When the CuPt14Ge (100) surface (P2) is calculated with r²SCAN, the surface energy σ is 1.57 J/m^2.